DFT results

[HSE12] monoclinic Ti4Mo3 (Cm, monoclinic), +1% isotropic strain within the (010) plane: calculated bandgap energy = 0.00 eV
[MACE-MPA-0+D3(BJ) (machine-learned potential)] trigonal Ca3Mg2Au2P4 (P-3m1, trigonal): E_form = -0.95 eV/atom